Computed values

Compound & Space group & Theory & Energy of formation [eV/atom] & measured \\
\hline
AlB2-type scandium diboride & P6/mmm & DFT (PBE) & -0.84 & formation enthalpy = -63.3 kcal/mol (298 K) \\
dihafnium silicide (Hf₂Si) & I4/mcm & DFT (PBEsol) & -0.80 & formation enthalpy = -190 kJ/mol (298 K) \\